DFT results

formula & space group & theory & result \\
\hline
LaRh2Bi3 & Pmc2_1 & r2SCAN & EFG tensor eigenvalue Vzz for La 5.14 ×10²¹ V/m²; EFG asymmetry parameter η at the La site 1; La quadrupolar coupling magnitude 25.6 MHz; highest NQR transition frequency for La 4.90 MHz \\
SrSnOTe & Pnma & r2SCAN+rVV10 & EFG tensor eigenvalue Vzz for Sr 5.97 ×10²¹ V/m²; EFG asymmetry parameter η at the Sr site 0.74; Sr quadrupolar coupling magnitude 44.0 MHz; highest NQR transition frequency for Sr 7.00 MHz; EFG tensor eigenvalue Vzz for Sn -26.5 ×10²¹ V/m²; EFG asymmetry parameter η at the Sn site 0.04 \\
NaBiPo2 & R-3m & r2SCAN+rVV10 & EFG tensor eigenvalue Vzz for Na -0.087 ×10²¹ V/m²; EFG asymmetry parameter η at the Na site 0.00; Na quadrupolar coupling magnitude 0.220 MHz; highest NQR transition frequency for Na 0.110 MHz; EFG tensor eigenvalue Vzz for Bi 1.80 ×10²¹ V/m²; EFG asymmetry parameter η at the Bi site 0.00 \\
LaMg2Pd2 & I4/mmm & r2SCAN & EFG tensor eigenvalue Vzz for La 6.24 ×10²¹ V/m²; EFG asymmetry parameter η at the La site 0.00; La quadrupolar coupling magnitude 31.1 MHz; highest NQR transition frequency for La 6.66 MHz; EFG tensor eigenvalue Vzz for Mg -0.14 ×10²¹ V/m²; EFG asymmetry parameter η at the Mg site 0.00 \\
ordered TlSr0.5Ca0.5Br3 & R3 & r2SCAN+rVV10 & EFG tensor eigenvalue Vzz for Sr 1.53 ×10²¹ V/m²; EFG asymmetry parameter η at the Sr site 0.00; Sr quadrupolar coupling magnitude 11.3 MHz; highest NQR transition frequency for Sr 1.88 MHz; EFG tensor eigenvalue Vzz for Ca 0.43 ×10²¹ V/m²; EFG asymmetry parameter η at the Ca site 0.00 \\
RbSc(CO3)2 & C2/c & r2SCAN & EFG tensor eigenvalue Vzz for Rb 4.52 ×10²¹ V/m²; EFG asymmetry parameter η at the Rb site 0.14; Rb quadrupolar coupling magnitude 14.6 MHz; highest NQR transition frequency for Rb 7.31 MHz; EFG tensor eigenvalue Vzz for Sc -1.67 ×10²¹ V/m²; EFG asymmetry parameter η at the Sc site 0.35 \\
VCr2Pd8 & C2/m & r2SCAN & EFG tensor eigenvalue Vzz for V 0.73 ×10²¹ V/m²; EFG asymmetry parameter η at the V site 0.98; V quadrupolar coupling magnitude 0.923 MHz; highest NQR transition frequency for V 0.178 MHz; EFG tensor eigenvalue Vzz for Cr 0.75 ×10²¹ V/m²; EFG asymmetry parameter η at the Cr site 0.91 \\
Sc6Ag5Bi & Immm & r2SCAN & EFG tensor eigenvalue Vzz for Bi -4.94 ×10²¹ V/m²; EFG asymmetry parameter η at the Bi site 0.13; Bi quadrupolar coupling magnitude 50.4 MHz; highest NQR transition frequency for Bi 8.39 MHz \\
KBe2B3O7 & C2/c & r2SCAN & EFG tensor eigenvalue Vzz for K 2.11 ×10²¹ V/m²; EFG asymmetry parameter η at the K site 0.22; K quadrupolar coupling magnitude 3.07 MHz; highest NQR transition frequency for K 1.55 MHz; EFG tensor eigenvalue Vzz for Be -0.33 ×10²¹ V/m²; EFG asymmetry parameter η at the Be site 0.24 \\
Pr2H4S & R-3m & r2SCAN & EFG tensor eigenvalue Vzz for S -0.055 ×10²¹ V/m²; EFG asymmetry parameter η at the S site 0.00; S quadrupolar coupling magnitude 0.092 MHz; highest NQR transition frequency for S 0.046 MHz \\
SnSb2F8 & C2/m & r2SCAN+rVV10 & EFG tensor eigenvalue Vzz for Sn -12.5 ×10²¹ V/m²; EFG asymmetry parameter η at the Sn site 0.77; EFG tensor eigenvalue Vzz for Sb -27.8 ×10²¹ V/m²; EFG asymmetry parameter η at the Sb site 0.84; Sb quadrupolar coupling magnitude 366 MHz; highest NQR transition frequency for Sb 99.2 MHz \\
ordered In0.25Al0.75Sb & P-43m & r2SCAN+rVV10 & EFG tensor eigenvalue Vzz for In 0.00 ×10²¹ V/m²; EFG tensor eigenvalue Vzz for Al -0.37 ×10²¹ V/m²; EFG asymmetry parameter η at the Al site 0.00; Al quadrupolar coupling magnitude 1.32 MHz; highest NQR transition frequency for Al 0.395 MHz; EFG tensor eigenvalue Vzz for Sb 2.73 ×10²¹ V/m² \\
La6SbAs2P3 & C2/m & r2SCAN+rVV10 & EFG tensor eigenvalue Vzz for Sb 1.08 ×10²¹ V/m²; EFG asymmetry parameter η at the Sb site 0.45; Sb quadrupolar coupling magnitude 14.2 MHz; highest NQR transition frequency for Sb 4.12 MHz; EFG tensor eigenvalue Vzz for As 0.38 ×10²¹ V/m²; EFG asymmetry parameter η at the As site 0.15 \\
Y2AlSn2 & P4/mbm & r2SCAN & EFG tensor eigenvalue Vzz for Y 3.77 ×10²¹ V/m²; EFG asymmetry parameter η at the Y site 0.75; EFG tensor eigenvalue Vzz for Al -0.93 ×10²¹ V/m²; EFG asymmetry parameter η at the Al site 0.00; Al quadrupolar coupling magnitude 3.30 MHz; highest NQR transition frequency for Al 0.990 MHz \\
Mn4Fe2P3 & Amm2 & r2SCAN & EFG tensor eigenvalue Vzz for Fe -3.77 ×10²¹ V/m²; EFG asymmetry parameter η at the Fe site 0.28 \\
Ta12MoO33 & C2 & r2SCAN & EFG tensor eigenvalue Vzz for Mo 7.40 ×10²¹ V/m²; EFG asymmetry parameter η at the Mo site 0.21; Mo quadrupolar coupling magnitude 3.94 MHz; highest NQR transition frequency for Mo 1.17 MHz \\